r²SCAN gives cubic Mg4B6O12Se (I-43m) a bulk modulus of 174 GPa.